Simulation summary

Calculations on Cd2Al3O6 (I-43m, no. 217) with HSE06 hybrid DFT yield a theoretical VBM–CBM gap of 4.1 eV.

With HSE06 hybrid DFT, we obtain for NaMgN (P-6m2) a theoretical VBM–CBM gap of 0.5 eV.